DFT results

1. tin silicide SnSi₅ (P3m1, No. 156), (112̄0) slab, H-terminated 8.0 Å slab: PBEsol electron affinity (EA) 3.6 eV
2. ScGeBiTe₄ (R3m, No. 160), isolated sheet, number of layers: 1: r²SCAN+rVV10 mh* (harmonic average over directions) 0.393 m_0